With r2SCAN+rVV10, we obtain for SnRuBa (P4/nmm, #129) a mass per unit volume of 6.96 g/cm³, an energy relative to competing phases of 206 meV atom⁻¹, an atomisation energy per atom of 4.50 eV/atom and an electronic density of states at the Fermi level N(EF) of 0.27 per eV per atom.
With r2SCAN meta-GGA, we obtain for interstitial He in Ta6Ir5Pt2Sn4Sb3 (C2) (remark: in a cell of 20 atoms) a binding energy of a single interstitial He atom of -0.64 eV and a relaxation volume of one He interstitial of 2.0 Å^3.
With r2SCAN+U, we obtain for NiSrSi4O10 (P4/ncc, #130) (spin-paired calculation) a mass per unit volume of 3.31 g/cm³.
With r2SCAN meta-GGA, we obtain for MgSe (P63/mmc) a hydrogenic donor binding energy of 21.1 meV, a hydrogenic donor radius of 21.6 angstrom and a static relative permittivity εr screening a point charge of 15.6.